Calculated properties

| Crystal | Space group | Case | Functional | Remark | Result |
|---|---|---|---|---|---|
| threefold-coordinated N with a dangling bond (bonded to two Si and one Al) near Si3N4/Al0.25Ga0.75N interfaces on polar Al0.25Ga0.75N faces | - | 1.2 Å into the amorphous Si3N4 from interface 1, the metal face, (0001), of Al0.25Ga0.75N against Si3N4, total charge 0, reaction: N• + H2 → N-H + H | r2SCAN + transition-state theory with a kT/h prefactor | one path at one site in one model; the released atom ends up bonded, not free; an end point may not be fully relaxed; not checked against measurements | log10 k_−1 (k_−1 in s⁻¹, reverse step, ZPE-corrected) at 125 °C 7.0; log10 k_−1 (k_−1 in s⁻¹, reverse step, ZPE-corrected) at 400 °C 9.6 |
| reaction Al(Cp)* → Al* + (Cp)* on Al/Ir-terminated IrAl(110) | - | - | optB88-vdW//rev-vdW-DF2 | the same calculation in rev-vdW-DF2 missed its lab check | forward activation barrier from the adsorbed reactant 1.21 eV; energy of the activated complex relative to the reactant in the gas phase -2.07 eV |
| α-quartz SiO2(0001) with 9.7 geminal silanols per nm² | - | etch step (*O)2SiF2 + Cl2(g) → (*O)SiClF2 + *OCl (Cl2 breaking the Si-O back bond), 1.44 nm² cell | HSE06-D3(BJ)//r2SCAN+rVV10 with a CCSD(T) cluster correction | not checked against measurements | ΔE_ads prior to reaction (< 0 when bound) -0.32 eV |
| ZrPd2 | No. 139 | r2SCAN structure | GGA-PBEsol | the lattice has imaginary phonons at 295 K in one or more functionals | Sharvin conductance per unit area through the (001) plane 0.450 ×10¹⁵ S/m²; Sharvin conductance per unit area through the (100) plane 0.713 ×10¹⁵ S/m²; Sharvin conductance per unit area through the (110) plane 0.707 ×10¹⁵ S/m²; Sharvin conductance per unit area through the (101) plane 0.677 ×10¹⁵ S/m²; Sharvin conductance per unit area through the (111) plane 0.691 ×10¹⁵ S/m² |
| model native oxide of W: a-WO3, 4.1 OH nm⁻² | - | MoOF4 adsorbed, 1.46 nm² cell, gas at 10 Pa | transition-state theory on rev-vdW-DF2//r2SCAN+rVV10 | not checked against measurements; one patch of a glass that a learned potential made | log10 of the equilibrium fractional coverage by the intact molecule at 250 °C, ignoring reactions -6.4 |
| the first transition state in the aqueous cleavage of the Si-O bond of Si(NH2)3-OSiH3 (a cluster model of silicon oxynitride) by HF | - | 3 further explicit waters, etchant at 1 mol/L, associative path; at this point: Si-O forms and H transfer | B3LYP-D4/C-PCM | - | Si–O distance to the leaving group 1.671 angstrom; imag. freq. (abs. value) 88 cm^-1; silicon–oxygen separation along the forming bond 2.221 angstrom; angle of the bond being formed to the leaving-group bond 174 degrees |
| C11b MoSi2 | - | substitutional gallium on the silicon site | RPBE | not checked against measurements | minimum principal component of the elastic dipole tensor (positive = expansive) 1.4 eV; second-largest principal component of the elastic dipole tensor (positive if the defect expands the lattice) 1.4 eV; maximum eigenvalue of the elastic dipole tensor Pij (positive = expansive) 7.8 eV |
| Si(111) covered by 1 ML H (one per top Si atom) | - | etch step (*Si)GeHCl2 → *SiCl + GeHCl(g) (GeHCl leaving), 1.15 nm² cell | rev-vdW-DF2//r2SCAN+rVV10 | r2SCAN+rVV10 missed its lab check on barriers | activation energy 1.13 eV; backward barrier from an intermediate 0.55 eV; overall barrier including desorption (largest rise from any state to a later one) 1.17 eV |
| scandium-doped GaN, rocksalt phase, doping level 45.8% of cation sites | - | stress-free, one quasi-random Ga26Sc22N48 cell | r2SCAN+rVV10 | - | ECN of Ga 5.9; d_mean(Ga), bond length 2.148 angstrom; ECN of Sc 5.9; d_mean(Sc), bond length 2.200 angstrom; ECN of N 5.9; d_mean(N), bond length 2.170 angstrom |
| F solute at the Σ9(221)[1-10] STGB in fcc Cu | - | one solute atom per 0.77 nm² | r²SCAN | only its sign was checked against measurements | ΔW_sep per solute atom (Rice-Wang), solute at the most stable site of either fracture surface, negative for embrittlement -1.99 eV; segregation-induced change in ideal work of fracture per unit area, solute at its most stable site on either fracture surface -0.42 J/m2 |
| CH4 on a Ge(100)-(2×1) slab whose dimers each hold one OH and one H, with all OH on the same side of the row | - | coverage 0.78 per nm², intact | r2SCAN+rVV10 | - | deformation energy of the surface 0.02 eV; ΔE_def of the adsorbate 0.00 eV; ΔE_int of the deformed adsorbate and slab -0.18 eV; ΔEc,nl on adsorption (nonlocal dispersion term) -0.10 eV; zero-point energy change upon adsorption (ΔZPE) 0.03 eV; highest harmonic vibrational frequency of the adsorbate 3145 cm^-1 |
| the aqueous cleavage of the Si-O bond of Si(CH3)2(OH)-OSiH3 (a cluster model of a low-k organosilicate) by F⁻ | - | 3 further explicit waters, etchant at 1 mol/L, associative path | DLPNO-CCSD(T)/CBS//B3LYP-D4 plus ωB97M-V/SMD solvation | this method missed its lab check; the change with temperature is unreliable | log10 k (Eyring, per bond, k in s⁻¹, 80 °C, 1 M etchant) -1.0 |